Calculated properties

r²SCAN ΔSCF on r²SCAN+rVV10 geometries gives a surface Si atom (bonded to 3 N, and to O of the adsorbate; 0.3 Å above the adsorbate-free surface's top heavy atom; one of 2 alike) beside reacted acetic acid (split into C2H3O2 (on Si) and H (on N)) on bare β-Si3N4(10-10) (coverage 0.76 per nm²) (remark: its lab check passed, but had no case like this; other products may be lower) a Si 2p3/2 core ionization energy (relative to the vacuum level of the surface with no adsorbate, calibrated using one experimental peak) of 108.38 eV, a Si 2p3/2 binding energy shift relative to the substrate peak of 0.99 eV, a Si 2p3/2 BE shift from the substrate line (initial-state part only) of 0.77 eV and a final-state component of the Si 2p3/2 CLS (referenced to the substrate line) of 0.22 eV.
PBEsol ΔSCF on r²SCAN+rVV10 geometries predicts that a surface Si atom (bonded to H and 2 Si; 0.1 Å above the adsorbate-free surface's top heavy atom) beside adsorbed atomic H on 2×1-reconstructed Si(100) slab with both atoms of every dimer singly H-terminated (surface coverage 0.85 nm⁻²) (remark: its lab check passed, but had no case like this; a bond of the surface opens; less sure, as electrons probably drifted into a level that the hole pulls down) has a Si 2p3/2 core ionization energy (relative to the vacuum level of the surface with no adsorbate, calibrated using one experimental peak) of 103.98 eV and a Si 2p3/2 binding energy shift relative to the substrate peak of -0.01 eV.